DFT results

Within hybrid DFT (HSE06), InN in F-43m is found to have an ε_∞ of 7.97, a real part of the refractive index of 2.82, a birefringence of 0.000, a normal-incidence reflectance below the band gap of 0.227 and an electronic polarizability volume of 5.21 Å³ per formula unit. Experimentally, InN (P63mc) has a refractive index of 2.65 (at 620 nm, synchrotron normal-incidence reflectance). Experimentally, InN (zincblende, F-43m) has an electronic permittivity of 6.95 (film, 2.2e+19 carriers per cm³, 298 K, n-type, degenerate, spectroscopic ellipsometry).